First-principles data

compound & space group & case & functional & result \\
\hline
C15 NbCr2 & Fd-3m & -1.2% uniaxial strain along [110] & TASK & calculated band gap 0.00 eV \\
RbZnBiF6 & P312 & - & PET-MAD-S 1.6 (machine-learned potential) & lowest optical phonon at the zone centre (negative if imaginary) -57.21 cm⁻¹ \\
LiHfPtTl & F-43m & - & WC & volume 17.1 Å³ per atom \\
Lu2ZrN3 & P-3m1 & - & hybrid DFT (HSE06) & formation energy -1.89 eV per atom \\